Calculated properties

formula & space group & method & calculated band gap [eV] \\
\hline
LiHSe & Pmc21 & HSE06@PBE & 3.58 \\